## Ga₃PAsSb (P3m1, No. 156), V_As⁰ defect, relative to the pure elements, supercell of 24 atoms
PBEsol+D3 results
remark: doubtful: it includes the strain energy of another functional's geometry
energy of formation: 3.08 eV

## Ge₃SSeTe (Cm, No. 8), Ge_Se⁰ defect, relative to the pure elements, supercell of 24 atoms
PET-OMAD-S (machine-learned potential) results
energy of formation: 1.26 eV

## Hf₃TaTi₄Si₈ (Pm, No. 6), V_Ti⁰ defect (site 3 of 4), relative to the pure elements, supercell of 32 atoms
GGA-PBEsol results
energy of formation: 3.38 eV

## AlGa₂As₃ (I4̄m2, No. 119), V_Ga⁰ defect, relative to the pure elements, supercell of 54 atoms
r²SCAN results
remark: doubtful: it includes the strain energy of another functional's geometry
energy of formation: 3.95 eV

## tetragonal perovskite BTO, Ti_Ba⁰ defect, relative to the pure elements, supercell of 40 atoms
GGA-PBEsol results
remark: doubtful: it includes the strain energy of another functional's geometry
energy of formation: 2.48 eV

## ScGaAl₂P₄ (P4/mmm, No. 123), V_Ga⁰ defect, +3% biaxial (001) strain, 32-atom supercell, elemental reference states
r²SCAN results
energy of formation: 2.24 eV

## Hf₃ZrSe₈ (C2/m, No. 12), V_Hf⁰ defect (site 2 of 2), relative to the pure elements, supercell of 24 atoms
PBE+D3(BJ) results
energy of formation: 7.10 eV

## TaNbAl₆ (C2/m, No. 12), Nb_Al⁰ defect (next to 8 Al, 3 Nb and 1 Ta), relative to the pure elements, supercell of 24 atoms
GGA-PBE results
energy of formation: 1.74 eV